trigonal Sr3Fe2HfO9 (P-3m1, trigonal) by r²SCAN+U -> iron site moment 3.49 Bohr magnetons